Relaxed structures from a DFT study of an SnS-type monolayer of SnSiSeTe (Si and Se above, Sn and Te below)

They can include metastable forms, forms that only their symmetry keeps from distorting, and reference structures, such as a clean host or a free molecule. Many lattices were held, and may come from another functional.

A free-standing sheet (1 Se, 1 Si, 1 Sn and 1 Te atoms), relaxed in r2SCAN+rVV10 with the lattice free:
4
Lattice="5.0707 0 0 0 3.9361 0 0 0 17" pbc="T T F"
Sn 2.968 1.968 7.108
Te 0.015 0 7.315
Se 2.307 1.968 9.737
Si 0.704 0 9.892

A free-standing sheet (1 Se, 1 Si, 1 Sn and 1 Te atoms), relaxed in r2SCAN+rVV10:
4
Lattice="5.0707 0 0 0 3.9361 0 0 0 17" pbc="T T F"
Te 0.23 0 7.139
Sn 2.766 1.968 7.305
Si 0.23 0 9.718
Se 2.766 1.968 9.891

A free-standing sheet (1 Se, 1 Si, 1 Sn and 1 Te atoms), relaxed in r2SCAN+rVV10:
4
Lattice="5.0707 0 0 0 3.9361 0 0 0 17" pbc="T T F"
Sn 2.968 1.968 7.09
Te 0.016 0 7.293
Se 2.307 1.968 9.718
Si 0.703 0 9.869

A free-standing sheet (1 Se, 1 Si, 1 Sn and 1 Te atoms), relaxed in r2SCAN+rVV10:
4
Lattice="5.0707 0 0 0 3.9361 0 0 0 17" pbc="T T F"
Sn 2.354 1.968 7.046
Te 0.156 0 7.338
Se 2.558 1.968 9.737
Si 0.925 0 9.931

A free-standing sheet (1 Se, 1 Si, 1 Sn and 1 Te atoms), relaxed in r2SCAN+rVV10:
4
Lattice="5.0707 0 0 0 3.9361 0 0 0 17" pbc="T T F"
Te 1.394 0 6.754
Sn 3.165 1.968 8.11
Si 0.129 0 9.033
Se 1.305 1.968 10.102

A free-standing sheet (1 Se, 1 Si, 1 Sn and 1 Te atoms), relaxed in r2SCAN+rVV10 with the lattice free:
4
Lattice="4.3027 0 0 0 4.3027 0 0 0 17" pbc="T T F"
Te 0.196 0 7.121
Sn 2.347 2.151 7.279
Si 0.196 0 9.744
Se 2.347 2.151 9.909

A free-standing sheet (1 Se, 1 Si, 1 Sn and 1 Te atoms), relaxed in r2SCAN+rVV10 with the lattice free:
4
Lattice="4.3943 0.0162 0 0.0162 4.3943 0 0 0 17" pbc="T T F"
Sn 2.433 2.234 7.213
Te 0.148 4.327 7.178
Si 0.47 0.271 9.797
Se 2.174 1.975 9.864

A free-standing sheet (1 Se, 1 Si, 1 Sn and 1 Te atoms), relaxed in r2SCAN+rVV10:
4
Lattice="5.0707 0 0 0 3.9361 0 0 0 17" pbc="T T F"
Te 0.23 0.015 7.147
Sn 2.766 1.957 7.32
Si 0.23 0.459 9.705
Se 2.766 1.505 9.88

A free-standing sheet (1 Se, 1 Si, 1 Sn and 1 Te atoms), relaxed in r2SCAN+rVV10 while held at one point of the path of reversal:
4
Lattice="5.0707 0 0 0 3.9361 0 0 0 17" pbc="T T F"
Sn 2.375 1.968 7.15
Te 0.252 0 7.256
Si 0.612 0 9.844
Se 2.753 1.968 9.803

A free-standing sheet (1 Se, 1 Si, 1 Sn and 1 Te atoms), relaxed in r2SCAN+rVV10 while held at one point of the path of reversal:
4
Lattice="5.0707 0 0 0 3.9361 0 0 0 17" pbc="T T F"
Te 0.286 0.006 7.172
Sn 2.493 1.97 7.217
Se 2.694 2.366 9.832
Si 0.52 3.531 9.761

A free-standing sheet (1 Se, 1 Si, 1 Sn and 1 Te atoms), relaxed in r2SCAN+rVV10:
4
Lattice="5.0707 0 0 0 3.9361 0 0 0 17" pbc="T T F"
Sn 2.564 1.968 7.108
Te 0.446 0 7.316
Se 3.225 1.968 9.737
Si 4.828 0 9.892

A free-standing sheet (1 Se, 1 Si, 1 Sn and 1 Te atoms), relaxed in r2SCAN with the lattice free:
4
Lattice="5.2071 0 0 0 3.9271 0 0 0 17" pbc="T T F"
Sn 3.085 1.964 7.092
Te 5.2 0 7.319
Se 2.337 1.964 9.706
Si 0.739 0 9.883

A free-standing sheet (1 Se, 1 Si, 1 Sn and 1 Te atoms), relaxed in r2SCAN:
4
Lattice="5.2071 0 0 0 3.9271 0 0 0 17" pbc="T T F"
Te 0.237 0 7.141
Sn 2.84 1.964 7.316
Si 0.237 0 9.704
Se 2.84 1.964 9.89

A free-standing sheet (1 Se, 1 Si, 1 Sn and 1 Te atoms), relaxed in r2SCAN:
4
Lattice="5.2071 0 0 0 3.9271 0 0 0 17" pbc="T T F"
Sn 3.085 1.963 7.084
Te 5.2 0 7.311
Se 2.337 1.964 9.698
Si 0.739 0 9.874

A free-standing sheet (1 Se, 1 Si, 1 Sn and 1 Te atoms), relaxed in r2SCAN:
4
Lattice="5.2071 0 0 0 3.9271 0 0 0 17" pbc="T T F"
Sn 2.323 1.964 7.013
Te 0.174 0 7.375
Se 2.64 1.964 9.706
Si 1.017 0 9.956

A free-standing sheet (1 Se, 1 Si, 1 Sn and 1 Te atoms), relaxed in r2SCAN:
4
Lattice="5.2071 0 0 0 3.9271 0 0 0 17" pbc="T T F"
Te 1.446 0 6.762
Sn 3.227 1.964 8.118
Si 0.149 0 9.028
Se 1.332 1.964 10.092

A free-standing sheet (1 Se, 1 Si, 1 Sn and 1 Te atoms), relaxed in r2SCAN with the lattice free:
4
Lattice="4.3216 0 0 0 4.3216 0 0 0 17" pbc="T T F"
Te 0.196 0 7.125
Sn 2.357 2.161 7.276
Si 0.196 0 9.744
Se 2.357 2.161 9.906

A free-standing sheet (1 Se, 1 Si, 1 Sn and 1 Te atoms), relaxed in r2SCAN with the lattice free:
4
Lattice="4.4244 0.0163 0 0.0163 4.4244 0 0 0 17" pbc="T T F"
Sn 2.455 2.254 7.209
Te 0.146 4.354 7.185
Si 0.482 0.282 9.799
Se 2.178 1.978 9.858

A free-standing sheet (1 Se, 1 Si, 1 Sn and 1 Te atoms), relaxed in r2SCAN:
4
Lattice="5.2071 0 0 0 3.9271 0 0 0 17" pbc="T T F"
Te 0.237 0.089 7.136
Sn 2.84 1.934 7.367
Si 0.237 0.567 9.665
Se 2.84 1.337 9.883

A free-standing sheet (1 Se, 1 Si, 1 Sn and 1 Te atoms), relaxed in r2SCAN while held at one point of the path of reversal:
4
Lattice="5.2071 0 0 0 3.9271 0 0 0 17" pbc="T T F"
Sn 2.336 1.964 7.103
Te 0.261 0 7.305
Se 2.848 1.964 9.761
Si 0.708 0 9.881

A free-standing sheet (1 Se, 1 Si, 1 Sn and 1 Te atoms), relaxed in r2SCAN while held at one point of the path of reversal:
4
Lattice="5.2071 0 0 0 3.9271 0 0 0 17" pbc="T T F"
Sn 2.448 2.007 7.156
Te 0.289 0.044 7.259
Se 2.799 2.394 9.777
Si 0.617 3.41 9.808

A free-standing sheet (1 Se, 1 Si, 1 Sn and 1 Te atoms), relaxed in r2SCAN:
4
Lattice="5.2071 0 0 0 3.9271 0 0 0 17" pbc="T T F"
Sn 2.597 1.964 7.104
Te 0.481 0 7.333
Se 3.343 1.964 9.719
Si 4.94 0 9.896

A free-standing sheet (1 Se, 1 Si, 1 Sn and 1 Te atoms), relaxed in PBEsol with the lattice free:
4
Lattice="4.629 0 0 0 4.0716 0 0 0 17" pbc="T T F"
Te 0.112 0 7.143
Sn 2.596 2.036 7.224
Si 0.583 0 9.769
Se 2.179 2.036 9.864

A free-standing sheet (1 Se, 1 Si, 1 Sn and 1 Te atoms), relaxed in PBEsol:
4
Lattice="4.629 0 0 0 4.0716 0 0 0 17" pbc="T T F"
Te 0.21 0 7.084
Sn 2.525 2.036 7.293
Si 0.21 0 9.698
Se 2.525 2.036 9.91

A free-standing sheet (1 Se, 1 Si, 1 Sn and 1 Te atoms), relaxed in PBEsol:
4
Lattice="4.629 0 0 0 4.0716 0 0 0 17" pbc="T T F"
Te 0.112 0 7.14
Sn 2.595 2.036 7.219
Si 0.583 0 9.766
Se 2.18 2.036 9.86

A free-standing sheet (1 Se, 1 Si, 1 Sn and 1 Te atoms), relaxed in PBEsol:
4
Lattice="4.629 0 0 0 4.0716 0 0 0 17" pbc="T T F"
Te 1.243 0 6.722
Sn 2.937 2.036 8.073
Si 0.096 0 9.068
Se 1.194 2.036 10.137

A free-standing sheet (1 Se, 1 Si, 1 Sn and 1 Te atoms), relaxed in PBEsol with the lattice free:
4
Lattice="4.2477 0 0 0 4.2477 0 0 0 17" pbc="T T F"
Te 0.193 0 7.065
Sn 2.317 2.124 7.297
Si 0.193 0 9.701
Se 2.317 2.124 9.923

A free-standing sheet (1 Se, 1 Si, 1 Sn and 1 Te atoms), relaxed in PBEsol with the lattice free:
4
Lattice="4.3225 0.0257 0 0.0257 4.3225 0 0 0 17" pbc="T T F"
Te 0.173 4.275 7.107
Sn 2.39 2.195 7.246
Si 0.432 0.237 9.739
Se 2.164 1.969 9.894

A free-standing sheet (1 Se, 1 Si, 1 Sn and 1 Te atoms), relaxed in PBEsol:
4
Lattice="4.629 0 0 0 4.0716 0 0 0 17" pbc="T T F"
Te 0.21 4.036 7.09
Sn 2.525 2.051 7.285
Si 0.21 0.324 9.711
Se 2.525 1.732 9.9

A free-standing sheet (1 Se, 1 Si, 1 Sn and 1 Te atoms), relaxed in PBEsol while held at one point of the path of reversal:
4
Lattice="4.629 0 0 0 4.0716 0 0 0 17" pbc="T T F"
Te 0.182 0 7.097
Sn 2.525 2.036 7.271
Si 0.373 0 9.718
Se 2.39 2.036 9.9

A free-standing sheet (1 Se, 1 Si, 1 Sn and 1 Te atoms), relaxed in PBEsol while held at one point of the path of reversal:
4
Lattice="4.629 0 0 0 4.0716 0 0 0 17" pbc="T T F"
Te 0.179 0.038 7.126
Sn 2.536 2.025 7.287
Si 0.368 3.809 9.746
Se 2.387 2.272 9.917

A free-standing sheet (1 Se, 1 Si, 1 Sn and 1 Te atoms), relaxed in PBEsol:
4
Lattice="4.629 0 0 0 4.0716 0 0 0 17" pbc="T T F"
Te 0.308 0 7.139
Sn 2.454 2.036 7.22
Si 4.466 0 9.765
Se 2.871 2.036 9.861

A free-standing sheet (1 Se, 1 Si, 1 Sn and 1 Te atoms), relaxed in LDA with the lattice free:
4
Lattice="4.5543 0 0 0 4.0566 0 0 0 17" pbc="T T F"
Te 0.113 0 7.147
Sn 2.549 2.028 7.228
Si 0.563 0 9.767
Se 2.157 2.028 9.858

A free-standing sheet (1 Se, 1 Si, 1 Sn and 1 Te atoms), relaxed in LDA:
4
Lattice="4.5543 0 0 0 4.0566 0 0 0 17" pbc="T T F"
Te 0.207 0 7.094
Sn 2.484 2.028 7.292
Si 0.207 0 9.705
Se 2.484 2.028 9.9

A free-standing sheet (1 Se, 1 Si, 1 Sn and 1 Te atoms), relaxed in LDA:
4
Lattice="4.5543 0 0 0 4.0566 0 0 0 17" pbc="T T F"
Te 0.113 0 7.145
Sn 2.549 2.028 7.225
Si 0.563 0 9.765
Se 2.157 2.028 9.855

A free-standing sheet (1 Se, 1 Si, 1 Sn and 1 Te atoms), relaxed in LDA:
4
Lattice="4.5543 0 0 0 4.0566 0 0 0 17" pbc="T T F"
Te 1.215 0 6.732
Sn 2.898 2.028 8.061
Si 0.083 0 9.079
Se 1.186 2.028 10.128

A free-standing sheet (1 Se, 1 Si, 1 Sn and 1 Te atoms), relaxed in LDA with the lattice free:
4
Lattice="4.2168 0 0 0 4.2168 0 0 0 17" pbc="T T F"
Te 0.192 0 7.077
Sn 2.3 2.108 7.296
Si 0.192 0 9.706
Se 2.3 2.108 9.911

A free-standing sheet (1 Se, 1 Si, 1 Sn and 1 Te atoms), relaxed in LDA with the lattice free:
4
Lattice="4.2826 0.0236 0 0.0236 4.2826 0 0 0 17" pbc="T T F"
Te 0.169 4.234 7.117
Sn 2.368 2.175 7.247
Si 0.42 0.227 9.742
Se 2.151 1.957 9.884

A free-standing sheet (1 Se, 1 Si, 1 Sn and 1 Te atoms), relaxed in LDA:
4
Lattice="4.5543 0 0 0 4.0566 0 0 0 17" pbc="T T F"
Te 0.207 4.015 7.1
Sn 2.484 2.043 7.282
Si 0.207 0.306 9.718
Se 2.484 1.749 9.89

A free-standing sheet (1 Se, 1 Si, 1 Sn and 1 Te atoms), relaxed in LDA while held at one point of the path of reversal:
4
Lattice="4.5543 0 0 0 4.0566 0 0 0 17" pbc="T T F"
Te 0.178 0 7.105
Sn 2.495 2.028 7.272
Si 0.364 0 9.723
Se 2.345 2.028 9.891

A free-standing sheet (1 Se, 1 Si, 1 Sn and 1 Te atoms), relaxed in LDA while held at one point of the path of reversal:
4
Lattice="4.5543 0 0 0 4.0566 0 0 0 17" pbc="T T F"
Te 0.174 0.041 7.137
Sn 2.501 2.016 7.286
Si 0.362 3.815 9.752
Se 2.345 2.241 9.906

A free-standing sheet (1 Se, 1 Si, 1 Sn and 1 Te atoms), relaxed in LDA:
4
Lattice="4.5543 0 0 0 4.0566 0 0 0 17" pbc="T T F"
Te 0.301 0 7.145
Sn 2.419 2.028 7.225
Si 4.406 0 9.765
Se 2.811 2.028 9.855

A free-standing sheet (4 Se, 4 Si, 4 Sn and 4 Te atoms), loosely relaxed in r2SCAN+rVV10:
16
Lattice="10.1414 0 0 0 7.8723 0 0 0 17" pbc="T T F"
Te 4.537 3.731 6.641
Te 9.607 7.666 6.642
Sn 8.147 2.458 6.955
Sn 3.075 6.395 6.955
Te 0.639 3.734 7.446
Te 5.709 7.671 7.445
Sn 6.872 5.109 8.249
Sn 1.802 1.173 8.251
Si 9.639 0.229 9.145
Si 4.568 4.166 9.145
Se 7.966 1.829 9.673
Se 2.895 5.766 9.673
Si 5.859 0.519 10.012
Si 0.788 4.455 10.013
Se 4.211 2.267 10.369
Se 9.283 6.203 10.37

A free-standing sheet (4 Se, 4 Si, 4 Sn and 4 Te atoms), loosely relaxed in r2SCAN+rVV10:
16
Lattice="10.1414 0 0 0 7.8723 0 0 0 17" pbc="T T F"
Te 9.456 0.567 6.73
Te 4.386 4.503 6.73
Sn 2.857 1.936 6.877
Sn 7.927 5.873 6.877
Te 5.287 0.34 7.512
Te 0.216 4.276 7.513
Sn 7.32 2.381 8.054
Sn 2.249 6.317 8.054
Si 0.286 0.233 9.144
Si 5.357 4.169 9.144
Se 2.096 1.831 9.524
Se 7.166 5.767 9.523
Si 0.334 3.49 10.078
Si 5.404 7.426 10.078
Se 8.762 1.672 10.273
Se 3.692 5.608 10.273
